Simulation summary

crystal  case  theory  remark  min. Ni-Al bond distance [Å]  maximum bond distance r_max(Ni–Al) [Å]  smallest bond length d(Ni–Ni) [Å]  longest Ni–Ni bond [Å]  nickel–carbon bond distance to the adsorbate [Å]
bare, unpassivated (110) NiAl  surface Ni atom (bonded to 6 Al and 4 Ni, and to C of the adsorbate; level with the adsorbate-free surface's top heavy atom) beside adsorbed MgCp2 (with a ligand detached from its metal), coverage 1.08 per nm²  r²SCAN+rVV10  partly dissociated, with a bond stretched by over 18%  2.47  2.53  2.84  2.95  2.13